With RPBE//rev-vdW-DF2, we obtain for Ti(N(CH3)2)2(NH) adsorbed on N/Ti-terminated TiN(100) (remark: the same calculation in rev-vdW-DF2 missed its lab check) an energy of formation from Ti(s), CH₄(g), NH₃(g) and H₂(g) of 3.27 eV.
Calculations on fluorine substituting for oxygen in amorphous indium gallium zinc oxide (In:Ga:Zn = 2:2:1) (O site coordinated by one Ga (1.93 Å), two In (2.09, 2.15 Å) and one Zn (2.15 Å) in the pristine host, Fermi level at CBM, relative to ½F₂ and ½O₂) with HSE06 (remark: a learned potential made the glass; not checked against measurements; one site in one model; includes a lasting rearrangement of the glass) yield a formation energy in charge state -1 of 0.36 eV.
Calculations on CH₃CH₂CH₂/Ni(111) with RPBE//rev-vdW-DF2 (remark: the same calculation in rev-vdW-DF2 missed its lab check) yield an E_form using CH₄ gas and H₂ gas as references of 2.88 eV.
Calculations on CH₂C(O)CHCO/Co(0001) with r2SCAN+rVV10//rev-vdW-DF2 (remark: the same calculation in rev-vdW-DF2 missed its lab check) yield a ΔE_form with CH₄, H₂O and H₂ gases as the energy reference of 5.27 eV.
With DD-PBE0, we obtain for interstitial N₂ in a-InGaZnO with In:Ga:Zn = 3:1:2 (site: beside a void, species at charge 0: N₂ molecule, metal bonds: none for one N and In at 2.47 Å for the other, Fermi level: CBM, reference: N₂ gas) (remark: a learned potential made the glass; not checked against measurements; without dispersion; one site in one model) a formation energy in charge state 0 of 2.37 eV.
With rev-vdW-DF2, we obtain for Ru(C₂H₅)F₄* on Al-terminated RuAl(100) (remark: this method missed its lab check) an energy of formation from Ru(s), CH₄(g), HF(g) and H₂(g) of -3.35 eV.
Calculations on a V_O centre in the near-interface region of Al₂O₃ on cation-terminated In₀.₅Ga₀.₅As(001) (5.8 Å into the amorphous Al2O3 from interface 2, the lower cation-terminated (001) face of In0.5Ga0.5As against Al2O3, at a site bonded to 3 Al, Fermi level at the VBM of In0.5Ga0.5As, against O2 molecules) with HISS (remark: one site in one model; not checked against measurements) yield a defect formation energy in charge state 0 of 6.70 eV.
Calculations on MoCpN adsorbed on Mo(110) with r2SCAN+rVV10//rev-vdW-DF2 (remark: the same calculation in rev-vdW-DF2 missed its lab check) yield an energy of formation from Mo(s), CH₄(g), NH₃(g) and H₂(g) of 3.93 eV.
Calculations on substitutional F at the O site in amorphous Ga₂O₃ (O site originally coordinated by three Ga at 1.84, 1.84 and 1.91 Å, Fermi level at the CBM, relative to ½F₂ and ½O₂) with DD-PBE0 (remark: a learned potential made the glass; not checked against measurements; one site in one model; may include the glass's own relaxation; the ion has left its site, so it's more like an interstitial near a neutral vacancy) yield a formation energy in charge state -1 of -0.09 eV.
With HSE06, we obtain for a substitutional fluorine impurity (F_O) in low-density (5.53 g cm⁻³) amorphous InGaZnO₄ (O site originally coordinated by two Ga (1.81, 1.90 Å) and one In (2.14 Å), Fermi level at the CBM, referenced to ½F₂ and ½O₂) (remark: a learned potential made the glass; not checked against measurements; one site in one model; includes a lasting rearrangement of the glass) a formation energy in charge state -1 of 0.50 eV.
Calculations on Ta((CH3)3CN)(CH3NCH2)(N(CH3)2)2 adsorbed on N-terminated ε-TaN(10-11) with RPBE//rev-vdW-DF2 (remark: the same calculation in rev-vdW-DF2 missed its lab check) yield an energy of formation from Ta(s), CH₄(g), NH₃(g) and H₂(g) of 8.83 eV.
With r2SCAN, we obtain for interstitial O₂ in a-InGaZnO with In:Ga:Zn = 4:1:1 (site-averaged next to voids, Fermi level at E_c, reference state: gaseous O₂) (remark: a learned potential made the glass; not checked against measurements, and a related check on crystals missed; without dispersion) a formation energy in charge state 0 of 0.65 eV, a formation energy in charge state -1 of 0.31 eV and a formation energy in charge state -2 of 0.15 eV.
With rev-vdW-DF2, we obtain for Cp adsorbed on Ir(111) (remark: this method missed its lab check) an E_form using CH₄ gas and H₂ gas as references of 3.66 eV.
Calculations on CH₃C(CH)O* on Si-terminated CoSi₂(111) with optB88-vdW//rev-vdW-DF2 (remark: the same calculation in rev-vdW-DF2 missed its lab check) yield a ΔE_form with CH₄, H₂O and H₂ gases as the energy reference of 2.16 eV.
With HISS, we obtain for a Si vacancy near the interface of HfO2/SiO2 on Si0.75Ge0.25(001) strained to Si (7.3 Å into the Si0.75Ge0.25 from interface 1, the upper (001) face of Si0.75Ge0.25 against SiO2, at a site bonded to 2 Ge + 2 Si, Fermi level at the VBM of Si0.75Ge0.25, against Si) (remark: one site in one model; a charge may be bound only by the small cell; an unsure charge correction; not checked against measurements) a defect formation energy in charge state -4 of 5.21 eV.
With r2SCAN+rVV10//rev-vdW-DF2, we obtain for W(cyclo[CCHCHCHCHCH])(C6H6) adsorbed on W(110) (remark: the same calculation in rev-vdW-DF2 missed its lab check) a formation energy E_f with respect to solid tungsten and gaseous CH₄ and H₂ of 10.64 eV.